Calculated properties

| Formula | Symmetry | Case | Functional | Remark | Computed minimum direct band gap [eV] | expt. |
|---|---|---|---|---|---|---|
| ordered Sn₀.₁Si₀.₄Ge₀.₅ | #119 | (001)-plane biaxial strain: -2.4% | HSE06 | doubtful: the step to a band edge, which was taken from another method's bands, may not hold here | 0.908 | - |
| 6H-zinc selenide | - | relaxed from P63mc | rSCAN | - | 1.866 | ZnSe (F-43m): band gap = 2.58 eV (298 K, direct) |